Simulation summary

[GGA-PBEsol] rhombohedral O2Si [R32, No. 155]: magnetic moment = 0.00 μB per atom
[HSE] Be4AlAsSe4 [Cmc21]: magnetic moment = 0.00 μB per atom
[r²SCAN+U] monoclinic Ba2Fe2GeO7 [P21, No. 4]: magnetic moment = 0.00 μB per atom
[r²SCAN] trigonal Be2C9Si8 [P3m1, No. 156]: magnetic moment = 0.00 μB per atom
[HSE] orthorhombic Al2LiN4P [Pmn21, No. 31]: magnetic moment = 0.00 μB per atom
[r²SCAN+U+rVV10] orthorhombic CrNi6O8 [Immm, No. 71]: magnetic moment = 0.27 μB per atom
[rev-vdW-DF2] tetragonal AlF4Tl [P4/mmm, No. 123]: magnetic moment = 0.00 μB per atom
[r²SCAN+U] Tl2VO3 [Pnma] (remark: the magnetic order is undecided): magnetic moment = 0.17 μB per atom
[rev-vdW-DF2] monoclinic Sc2Te3 [P2/m, No. 10]: magnetic moment = 0.00 μB per atom
[HSE06+D3] rhombohedral Sb2SeSn [R3m, No. 160]: magnetic moment = 0.00 μB per atom
[r²SCAN+U] monoclinic CrCsF7Mn [C2, No. 5] (remark: the magnetic order is undecided): magnetic moment = 0.40 μB per atom
[r²SCAN] tetragonal Au4Be3 [P4/mmm, No. 123]: magnetic moment = 0.00 μB per atom